DFT results

Task: estimate the PBEsol on r2SCAN+rVV10 geometries result for CaTiO3 in the perovskite structure with 4 Sr and 4 Zr substituting for Ca and Ti, respectively, per 8 f.u. (single stress-free SQS cell, P1, axes apc ≤ bpc ≤ cpc) (remark: not checked against measurements).
Answer: mean Born effective charge of Ti along a 6.27 e, mean Born effective charge of Ti along b 5.88 e, mean Born effective charge of Ti along c 5.42 e, mean Born effective charge of Zr along a 6.03 e, mean Born effective charge of Zr along b 6.06 e and mean Born effective charge of Zr along c 5.89 e

Q: What does spin-polarized r2SCAN+rVV10 on geometries relaxed without spin give for a shorted capacitor of polar (Pca21) Hf0.5Zr0.5O2 (001) between Ti-ended TiN(111) electrodes (8 cation planes thick, ordered alloy, rock-salt TiN strained to fit the film, abrupt single-domain model, polarization counted from cubic fluorite, polarized from bottom to top, with one added O atom between cation planes 2 and 3 from the bottom, one per 79 Å², neutral cell) (remark: not checked against measurements; the film became distorted at an interface)?
A: The formation energy of the added O (relative to O2 at 0 K, uncorrected) is -3.07 eV.

Task: estimate the r2SCAN+rVV10 on rescaled r2SCAN geometries result for B at a vacancy trap site in tungsten (Pm-3n) (minimum-energy W site, vacancies in thermal equilibrium, B2H6 and H2 each at 1 bar, with no compound allowed to form) (remark: not checked against measurements).
Answer: log10 of the solubility in B atoms per host atom (100 °C) -25.7, log10 of the solubility in B atoms per host atom (400 °C) -11.5 and log10 of the solubility in B atoms per host atom (800 °C) -4.8

Q: What does r2SCAN+rVV10 give for Al0.67Sc0.33N with dual cation substitution by Zn (2.08%) and Hf (2.08%) in the layered-hexagonal (h-BN-type) phase, layers held planar (zero stress, one Al30Sc16HfZnN48 special quasirandom structure (SQS)) (remark: not checked against measurements)?
A: The lattice constant a is 3.439 Å and the lattice constant c is 4.307 Å.

Task: estimate the DFT (PBEsol) result for Sr/Mo-codoped HfO2 in the antipolar Pbca phase, 6.25 cation% Sr and 6.25 cation% Mo (zero stress, one Hf28Sr2Mo2O64 special quasirandom structure (SQS)) (remark: not checked against measurements).
Answer: energy relative to the polar Pca21 phase -11.6 meV per formula unit

Task: estimate the r2SCAN meta-GGA result for an In atom (with a share of the trapped electrons; neighbours O at 2.09, 2.27, 2.30 and 2.61 Å; nearest metal In at 2.80 Å; 1.85 Å from the defect) at an O vacancy (charge 0; the missing O was bonded to 3 In; nearest metals In at 1.9 Å, In at 2.0 Å, In at 2.3 Å, In at 2.5 Å and In at 3.4 Å) in a-In2O3 (remark: not checked against measurements; a learned potential made the glass; it may ionize in a larger cell; includes a lasting rearrangement of the glass; with the core hole its sign may differ).
Answer: initial-state In 1s binding-energy shift (relative to its element's mean in the defect-free film) 0.75 eV and initial-state In 1s binding-energy shift (relative to the same atom without the defect) 0.41 eV

Q: What does DD-PBE0 on HSE06 geometries give for Cd on Ga's site next to Cd on Ga's site in wurtzite GaN (P63mc) (charge -1, spin 1/2, about Cs symmetry, nucleus: N with 3 Ga at 1.90 to 1.92 Å and 1 Cd at 2.17 Å, 3.32 Å from the atom with the most spin)?
A: The isotropic ¹⁴N hyperfine coupling a is 7.46 MHz, the axial ¹⁴N hyperfine coupling b (A∥ = a + 2b) is 6.10 MHz and the net spin on the atom (in its Voronoi cell) is 0.116 electrons.

Q: What does r2SCAN + T-matrix give for As on N's site in wurtzite AlN (P63mc) (charge +2, 2 unpaired electrons) (remark: not checked against measurements; the defect's scattering is probably a little low; a charged defect's resonance can depend on the cell's size; leaves out scattering by the defect's spin or reorientation; rough, as its electronic state depends on the k-points)?
A: The lowest resonant phonon-scattering frequency (sharp or broad, from the scattering phase shifts) is 3.2 THz.

Task: estimate the r2SCAN with semicore states result for an O atom (bonded to 3 In at 2.08 to 2.14 Å) in amorphous 2:3:1 indium-gallium-zinc oxide (melt-quench model no. 7, without defects) (remark: such values missed their lab check; a learned potential made the glass).
Answer: quadrupole coupling C_Q of ¹⁷O 4.36 MHz

Q: What does TASK on r2SCAN+rVV10 geometries give for 2H-MoTe2 (P63/mmc) with a substitutional Ti_Mo density of 5.4×10²⁰ cm⁻³ (4.17% of the Mo sublattice) (bulk van der Waals crystal, ordered neutral dopants, lattice fixed at undoped-host r2SCAN+rVV10 values, mm2 (C2v) site, without spin-orbit coupling) (remark: not checked against measurements; another form is close in energy, and other methods may prefer it)?
A: The calculated mean energy of the majority-spin impurity band in the gap (above the valence band edge) is 0.77 eV, the calculated bottom of the majority-spin impurity band in the gap (above the valence band edge) is 0.59 eV, the calculated top of the majority-spin impurity band in the gap (above the valence band edge) is 0.86 eV, the filling of the majority-spin impurity band in the gap is 0.0 %, the share on Ti of the majority-spin impurity band in the gap is 1 % and the share on Ti's neighbors of the majority-spin impurity band in the gap is 6 %.

Q: What does DFT (PBEsol) give for the band of the wag of NH2 bonded to Hf and Si (the lower in wavenumber of 2 such; one mode per cell) at the reacting site after the step N-H* + N-Hf(NH2)3* → (N)2Hf(NH2)2* + NH3 (earlier: HfCl4 binds at N-H and loses Cl as HCl, then NH3 replaces the grafted group's Cl with NH2, releasing HCl (three times)) on β-Si3N4(0001) with 6.0 NH2 and 6.0 NH per nm² (1.5 nm² cell) (remark: not checked against measurements; the product may have lower forms; less sure, as it couples to atoms that were held)?
A: The infrared intensity (per cell, field normal to the surface) is 26 km/mol.

Q: What does rev-vdW-DF2 give for the dissociation step AlH(N(CH3)2)(ad) → AlH(ad) + N(CH3)2(ad) on the Al-terminated NiAl(100) slab (remark: this method missed its lab check)?
A: The activation barrier from the adsorbed reactant is 0.72 eV.

Q: What does RPBE//r2SCAN+rVV10 give for the reaction Li(SCH3)* → Li vacancy + Li(SCH3)(g) at a top Li atom (originally bonded to 5 F) on (100) LiF (A = 1.18 nm² per surface cell) (remark: not checked against measurements)?
A: The desorption energy of the etch product is 2.28 eV.

Task: estimate the rev-vdW-DF2 result for the transition state for diffusion of H into the Si/Ti-terminated C54-TiSi2(131) surface (axes a < b < c, 1.4 H atoms/nm², between its most stable site on the surface and that up to 2.15 Å deep).
Answer: vibrational frequency of H in the fixed host (lower of two modes across the path) 550 cm⁻¹ and vibrational frequency of H in the fixed host (higher of two modes across the path) 1457 cm⁻¹

Q: What does PBEsol + harmonic transition-state theory on rescaled r2SCAN geometries and vibrations give for interstitial O (O_i) diffusion in zirconium mononitride (Fm-3m) (remark: not checked against measurements; most of the impurity would be trapped at vacancies, so a measured diffusivity would be lower)?
A: The log10 of the diffusivity in m²/s (100 °C) is -38.4, the log10 of the diffusivity in m²/s (400 °C) is -23.8, the log10 of the diffusivity in m²/s (800 °C) is -17.1, the activation energy of diffusion (Arrhenius slope at 400 °C) is 2.42 eV and the log10 of the diffusion prefactor D0 in m²/s (400 °C) is -5.7.

Q: What does r2SCAN meta-GGA give for a free-standing (0001) slab, 3.02 nm thick, of molybdenum phosphide (P-6m2) (ordered array of 5.5 fluorine adatoms per nm² on the upper face of 19 atomic layers ending in molybdenum on both sides) (remark: not checked against measurements)?
A: The adsorption energy per F atom (against ½ F2, negative if bound, without zero-point energy) is -4.25 eV.

Task: estimate the PBEsol ΔSCF on r2SCAN+rVV10 geometries result for a Cl atom (in CH3AlCl; bonded to Al) of reacted AlMe2Cl (split into CH3AlCl (on O) and C2H6 (with CH3 from the slab, with no bond to the surface)) on α-cristobalite SiO2(101) surface with 4.9 OCH3 groups per nm² (adsorbed at a surface density of 0.61 × 10¹⁴ per cm²) (remark: not checked against measurements; other products may be lower).
Answer: core-level Cl 2p3/2 binding-energy shift (relative to Cl bonded to Al in gaseous AlMe2Cl) -2.03 eV

Q: What does r2SCAN+rVV10 give for a single Ni adatom on Al(111) under 1.5% of biaxial tension (remark: this method missed its lab check on metal adatoms)?
A: The adsorption energy from the free atom (negative if bound) is -3.947 eV.

Task: estimate the DFT (PBEsol) result for the (4-1-30) surface plane of cobalt (P63/mmc) (non-reconstructed, misoriented from (10-10), terraces capped by a narrowly spaced plane pair, second most energetically favorable edge termination at the PBEsol level, its lowest-coordination site being Co with 5 nearest neighbors) (remark: not checked against measurements).
Answer: work function 4.47 eV
Measurements on Co (phase not stated) find a work function of 5 eV (clean surface in vacuum).

Q: What does HSE06 on r2SCAN geometries give for a Ga atom (bonded to 5 O; to 4 O without the defect; 2.59 Å from the defect) at interstitial H (charge +1; as a hydroxyl; nearest metals Zn at 2.6 Å, In at 2.6 Å, Ga at 2.6 Å, In at 2.7 Å and Zn at 2.8 Å) in a-InGaZnO4 (remark: such values missed their lab check; a learned potential made the glass; includes a lasting rearrangement of the glass)?
A: The quadrupole coupling C_Q of ⁷¹Ga is -15.9 MHz.

Task: estimate the DFT (PBEsol) result for an isolated Co adatom on Ta(110) with 25% Ge in the top layer (remark: not checked against measurements; the adatom is metastable, as it's lower once it enters or rearranges the surface; it may sink or react before it hops; the clean slab's structure differs between functionals; the added element's arrangement is assumed).
Answer: barrier for exchange with a surface atom 0.275 eV

Q: What does harmonic transition-state theory on optB88-vdW//rev-vdW-DF2 give for the SiH3CH3* → SiH2CH3* + H* step on RhSi(011) with Si termination, MnP prototype, axes b < a < c, and 10.1 F per nm² preadsorbed (lateral cell area: 1.58 nm²) (remark: the same calculation in rev-vdW-DF2 missed its lab check on clean surfaces' barriers; the surface itself rearranges; the layer rearranges into a lower form than its reference; the layer has a lower arrangement that the search missed; counts from the reactant's rearranged layer; may include a further rebuilding of the surface; the barrier may be too low, as DFT didn't follow the whole path)?
A: The log10 of the forward rate constant in s⁻¹ (200 °C) is 10.4, the log10 of the forward rate constant in s⁻¹ (300 °C) is 10.7 and the log10 of the forward rate constant in s⁻¹ (400 °C) is 10.9.

Q: What does r2SCAN meta-GGA give for a Zn atom (bonded to 4 O; to 5 O without the defect; 3.58 Å from the defect) at interstitial H (charge -1; as a hydroxyl; nearest metals Zn at 2.3 Å, In at 2.5 Å, Ga at 2.8 Å, In at 3.0 Å and Zn at 3.2 Å) in amorphous In-Ga-Zn oxide (In:Ga:Zn = 5:1:6) (remark: such values missed their lab check; a learned potential made the glass; it may ionize in a larger cell; metals trap two of the electrons, and in HSE06 such forms are almost never as stable as charge +1; includes a lasting rearrangement of the glass; the sign means little, as η is near 1)?
A: The quadrupole coupling C_Q of ⁶⁷Zn is 20.0 MHz and the field-gradient asymmetry η is 0.90.

Task: estimate the HSE06 hybrid DFT result for Zn at the Hf position in hafnium orthosilicate (I41/amd) (N↑ − N↓ equivalent to 1 μB at q = -1 and 0 μB at q = -2) (remark: one charge is never the lowest (negative U); the carrier changes its orbital on the way; from an extrapolated curve; such barriers missed their lab check, and real ones can be far lower).
Answer: classical capture barrier from the configuration-coordinate curves (hole capture at charge -2) 0.01 eV